At the r2SCAN+rVV10 level, SnF4(001) in I4/mmm (terminated by half a layer of F, with SnF2 beneath) shows a cleavage energy of 35.9 meV Å⁻² and a directionally averaged tensile surface stress of -0.4 N/m.
According to r²SCAN, Ag2MgF8(011) in P21/c (F-terminated, with F (out of AgF), Ag (out of AgF), F and F beneath, from the bulk band edges) has a CBM depth below vacuum of 8.3 eV.
According to r²SCAN, Pd3Se(001) in Cmcm (terminated by half a layer of Pd, with Pd2Se beneath) has a Pd surface-atom displacement along the outward normal, referenced to the slab center of -0.34 angstrom.
At the r²SCAN level, C on Ga's site next to S on N's site in wurtzite GaN in P63mc shows an energy of the lowest-lying structure found with net charge +2 and pair distance 3.23 Å, referenced to the closest pair of 1.41 eV, an energy of the lowest-lying structure found with net charge +2 and pair distance 3.73 Å, referenced to the closest pair of 1.05 eV, an energy of the lowest-lying structure found with net charge +2 and pair distance 3.74 Å, referenced to the closest pair of 0.94 eV and an energy of the lowest-lying structure found with net charge +2 and pair distance 4.54 Å, referenced to the closest pair of 0.70 eV.
According to r2SCAN+rVV10 with HSE06 band edges, an Au vacancy (V_{Au}) in BaLaAuTeSe2 in Cmcm (under the most favorable growth conditions for the defect) has a defect formation energy ΔHD,q (q = 0, EF = EV) of 1.01 eV and a defect formation energy ΔHD,q (q = -1, EF = EV) of 1.03 eV.
At the r²SCAN level, CuInTiS4(001) in Imma (Cu-terminated, with Ti2S4 beneath) shows an electron work function of 4.8 eV.
According to HSE, In-vacancy-assisted migration of In-site Sc in InP in F-43m (zinc-blende, 3- charge state) has a 3D migration barrier of 1.68 eV and a maximum saddle-point energy of jumps in which the solute moves of 0.83 eV.
According to r²SCAN, Cu2ZnSiSe3S(11-1) in Cm (terminated by half a layer of Zn, with S beneath and, on the other side, terminated by half a layer of Zn, with Se beneath) has a γ_avg of 0.53 J m-2 and a tensile surface stress averaged over both faces and all in-plane directions of -0.4 N/m.
At the r2SCAN+rVV10 level, rock-salt LaP(100) (LaP-terminated, with LaP beneath) shows a directionally averaged tensile surface stress of 1.1 N/m.
According to r²SCAN, Y5Si3C(10-10) in P63/mcm (Si-terminated, with Y beneath) has an E_surf of 1.4 J m-2.
According to r2SCAN+rVV10 with HSE06 band edges, a S interstitial (S_{i}) in Sn2TeS3 in C2/m (under the most favorable growth conditions for the defect) (remark: further charges may be stable) has a formation energy ΔEf with the Fermi level at the center of the bandgap of 0.92 eV.
According to r²SCAN, the (010) surface of HgZn3S4 in Pmn21 (ending in Zn2S2 over S) has an E_surf of 0.5 J m-2.
According to r²SCAN, B1 NaCl(210) (NaCl-terminated, with NaCl beneath) has a Na surface-atom displacement along the outward normal, referenced to the slab center of -0.12 angstrom and a Cl surface-atom displacement along the outward normal, referenced to the slab center of 0.03 angstrom.
According to r²SCAN, LaPd2In(0001) in P63/mmc (terminated by half a layer of La, with Pd beneath) has a directionally averaged tensile surface stress of 0.5 N/m.
At the r²SCAN level, Ag2CdGeS4(101) in I-42m (terminated by half a layer of Cd, with S beneath) shows a directionally averaged tensile surface stress of -0.2 N/m.
According to HSE, Mg2HgCdSe4(101) in I-42m (terminated by half a layer of Hg, with Se beneath, from the bulk band edges) has a CBM depth below vacuum of 4.5 eV.
According to r²SCAN, BaLa2FeS5(112) in I4/mcm (terminated by half a layer of Fe2S2, with S beneath) has an E_surf of 0.6 J m-2.
According to r2SCAN+U, CrTiWO6(110) in P42nm (terminated by O (out of 3 O), with 2 O (out of 3 O) and Cr2Ti2W2O6 beneath) has an O surface-atom displacement along the outward normal, referenced to the slab center of 0.17 angstrom.
According to r²SCAN, ZrRuRhAl(111) in F-43m (Zr-terminated, with Ru beneath) has an electron work function of 2.8 eV.
At the r²SCAN level, a vacancy of N next to interstitial H in h-BN in P63/mmc shows a metastable (2+/1+) thermodynamic transition level above the valence band edge of 0.92 eV and a metastable (1+/0) thermodynamic transition level above the valence band edge of 0.74 eV.
At the r²SCAN level, MgRh2SnO6(0001) in R3 (Sn-terminated, with 3 O beneath, from the bulk band edges) shows a VBM depth below vacuum of 5.1 eV.
According to r²SCAN, substitutional N on the C site complexed with a C-on-Si antisite (N_{C}–C_{Si}) in zinc-blende SiC has a binding energy of the complex for C_{Si}^0 + N_{C}^1+ → (C_{Si}–N_{C})^1+ (> 0 is attractive) of 0.17 eV.
According to r2SCAN+rVV10, a neutral Mg vacancy in MgCd3Te4 in P-43m (Mg-rich) has a formation energy E_f of 4.0 eV.
According to HSE, Nb2Rh2GaSb(001) in I-42d (terminated by half a layer of Rh, with Nb2GaSb beneath, from the bulk band edges) has a CBM depth below vacuum of 3.6 eV.
At the r2SCAN with HSE06 band edges level, substitutional C on the N site (C_{N}) in Y5ScN6 in C2/m (on the 8j site with fractional coordinates 0.24, 0.34, 0.75) shows a (3+/1+) thermodynamic transition level above the valence band edge of 0.25 eV, a (3+/1+) thermodynamic transition level below the conduction band edge of 0.82 eV, a (1+/0) thermodynamic transition level above the valence band edge of 0.41 eV, a (1+/0) thermodynamic transition level below the conduction band edge of 0.65 eV, a (0/1−) thermodynamic transition level above the valence band edge of 0.77 eV and a (0/1−) thermodynamic transition level below the conduction band edge of 0.29 eV.
According to r2SCAN with HSE06 band edges, a Zn interstitial (Zn_{i}) in Ba2ZnO3 in C2/c (remark: further charges may be stable) has a zero-phonon line (ZPL) for hole capture at q = 0 of 2.50 eV, a Franck–Condon relaxation energy on hole trapping by the 0 charge state of 1.11 eV, a free-to-bound emission peak (radiative hole capture, initial q = 0) of 1.39 eV and an emission linewidth at 300 K for hole capture by the 0 charge state of 0.60 eV.
At the DD-RSH-CAM level, substitutional Si on the Ga site (Si_{Ga}) in Ag2Ga2TeS3 in C2 shows a (1+/0) thermodynamic transition level above the valence band edge of 2.31 eV and a (1+/0) thermodynamic transition level below the conduction band edge of 0.02 eV.
According to r²SCAN, the (10-11) surface of Ba2CaPt7B2 in R-3m (ending in half a plane of Ca over Pt) has an electron work function of 2.8 eV.
At the r2SCAN with HSE06 band edges level, substitutional Zr on the Y site (Zr_{Y}) in YCuSe2 in C2/m (under the most favorable growth conditions for the defect) shows a formation energy ΔEf with the Fermi level at the center of the bandgap of 0.91 eV.
At the r²SCAN level, Nd3ReO7(110) in Cmcm (terminated by 2 O, with O beneath, from the bulk band edges) (remark: 4f levels left out) shows a CBM depth below vacuum of 3.7 eV.
According to r2SCAN with HSE06 band edges, Co on Er's site in KErO2 in R-3m (in the growth that favours it most) (remark: further charges may be stable) has a defect formation energy ΔHD,q (q = +3, EF = EV) of -0.62 eV, a defect formation energy ΔHD,q (q = +2, EF = EV) of -0.54 eV, a defect formation energy ΔHD,q (q = +1, EF = EV) of 0.26 eV, a defect formation energy ΔHD,q (q = 0, EF = EV) of 1.59 eV, a defect formation energy ΔHD,q (q = -1, EF = EV) of 3.88 eV and a defect formation energy ΔHD,q (q = -2, EF = EV) of 8.42 eV.
At the r²SCAN level, a randomly mixed alloy of Zr2Si0.5Ir0.5 in I4/mcm shows a ΔEf of -0.7 eV per atom.